Simulation summary

At the r²SCAN+rVV10 level, the band of the N-C stretch of CH3 bonded to N (mixed with the N-C stretch of CH2 bonded to C and N; the higher in wavenumber of 2 such; one mode per cell) at the reacting site before the step O-H* + O-Hf(NEtMe)3* → (O)2Hf(NEtMe)2* + HNEtMe (earlier: Hf(NEtMe)4 binds at O-H and loses NEtMe as HNEtMe) on SiO2 (amorphous, surface OH: 4.1 nm⁻²) (1.5 nm² per periodic cell) (remark: one small patch, and a learned potential made the glass) shows an average length of the stretching bonds of 1.463 Å, an axial component of the bond's Cartesian interatomic force constant of 18.7 eV/Å² and a relative contribution of the named vibration to the band of 30 %.